C13H10N4S5 (C2, monoclinic) by rVV10 (remark: doubtful) -> effective mass of electrons 2.33 m_e
WTeO6 (Cmmm), -1.6% biaxial strain in the (100) plane by DFT-r2SCAN -> effective mass of electrons 0.41 m_e
Ruddlesden-Popper barium orthostannate (I4/mmm, tetragonal), -1% axial strain in the [110] direction by DFT (LDA) -> effective mass of electrons 0.38 m_e
C22H10Cl4N2 (P-1, triclinic), at p = 4 GPa by SOGGA -> effective mass of electrons 1.18 m_e
CCl3F3Ge (C2/m, monoclinic) by DFT (LDA) -> effective mass of electrons 3.26 m_e
C6H6INO (P2_1, monoclinic), at p = 0.5 GPa by r2SCAN+D3(BJ) (remark: doubtful) -> effective mass of electrons 4.47 m_e
Zn2RbI5 (C2, monoclinic) by DFT-PBEsol -> effective mass of electrons 0.31 m_e
CsZnInCl6 (P312) by DFT-HSE06 -> effective mass of electrons 0.68 m_e
K4Au2PBi (Amm2), -1% uniaxial strain along [100] by DFT-r2SCAN -> effective mass of electrons 0.37 m_e
Mg4KAs3 (R-3m, rhombohedral), using the KMg4Sb3 cell parameters by DFT-r2SCAN -> effective mass of electrons 0.13 m_e
Li2RaGeSe4 (I-42m), -0.8% uniaxial strain along [100] by SOGGA -> effective mass of electrons 0.38 m_e
GaInS3 (P6_1, hexagonal), -4.5% axial strain in the [0001] direction by DFT-r2SCAN -> effective mass of electrons 0.26 m_e
osmium tetroxide (I-42m, tetragonal), at p = 1 GPa by MVS -> effective mass of electrons 1.91 m_e
lithium aluminum telluride (I-42d, tetragonal), using the LiGaTe2 cell parameters by DFT-PBEsol -> effective mass of electrons 0.38 m_e
PO2 (P21/c) by DFT (LDA) -> effective mass of electrons 0.93 m_e
InAl5P2As4 (P3m1, trigonal), -1% axial strain in the [1-100] direction by DFT-HSE06 -> effective mass of electrons 0.33 m_e
Ga2InB2P5 (R3m, rhombohedral) by DFT-r2SCAN (remark: doubtful) -> effective mass of electrons 0.32 m_e
C16H24B2P2 (P-1, triclinic), at p = 0.5 GPa by r2SCAN+D3(BJ) -> effective mass of electrons 2.14 m_e
ScMnBr5 (C2/c) by DFT-r2SCAN (remark: doubtful) -> effective mass of electrons 2.23 m_e
GeH3BCl5PSi (P2_1/m, monoclinic), at p = 1 GPa by r2SCAN+D3(BJ) -> effective mass of electrons 1.79 m_e
ordered SnSe0.5Te0.5 (Cm, monoclinic) by DFT-HSE06 -> effective mass of electrons 0.18 m_e
ScAuLiAl (F-43m) by DFT-HSE06 -> effective mass of electrons 0.66 m_e
BiMoF6 (R-3, rhombohedral) by MGGAC -> effective mass of electrons 0.84 m_e
La2GeBr2 (P-3m1, trigonal) by MS0 -> effective mass of electrons 0.33 m_e
arsenic trisulfide (P2_1/m, monoclinic) by SOGGA11 -> effective mass of electrons 0.14 m_e
ordered Hg0.25Zn0.75S (P3m1, trigonal) by MN12-SX -> effective mass of electrons 0.18 m_e
Sn3Sr4O10 (I4/mmm, tetragonal), (100) biaxial strain, ε_∥ = +2.4%, ε_⊥ = 0 by DFT-r2SCAN -> effective mass of electrons 0.30 m_e
ScGe2SbTe5 (P3m1, trigonal) by rev-vdW-DF2 (remark: doubtful: two programs disagree under rev-vdW-DF2) -> effective mass of electrons 0.24 m_e
CBr2OS (P2_1/c, monoclinic) by HSE06+D3(BJ) -> effective mass of electrons 2.46 m_e
InLaS2 (R-3m, rhombohedral), (0001)-plane biaxial strain: -3% by DFT-PBEsol (remark: doubtful) -> effective mass of electrons 1.01 m_e
GaB5N4P2 (P-6m2) by rev-vdW-DF2 -> effective mass of electrons 0.42 m_e
AuCa2O2Cl (R-3m, rhombohedral), (0001)-plane biaxial strain: -1% by MS0 -> effective mass of electrons 0.52 m_e